DFT results

DFT-LDA run on W2GeSi3 in Aem2 finished: volume = 13.5 Å³/atom
PBE+U run on Co4Pb2O9F2 in C2/m finished: volume = 11.7 Å³/atom
DFT (PBE) run on Mg2AuIn in Pmm2, +1% biaxial strain parallel to (010) finished: volume = 21.4 Å³/atom
DFT (PBE) run on NiIr in Fd-3m finished: volume = 13.0 Å³/atom
PET-MAD-S 1.6 (machine-learned potential) run on In4Te3S in Cmmm, +0.8% biaxial strain parallel to (001) finished: volume = 31.9 Å³/atom
PBE+D3(BJ) run on InBP2 in P3m1 finished: volume = 15.8 Å³/atom
SevenNet-0 (machine-learned potential) run on MnZnTiO4 in Imma finished: volume = 11.6 Å³/atom
r²SCAN+D3(BJ) run on Ga4TeSe2S in P3m1 finished: volume = 25.2 Å³/atom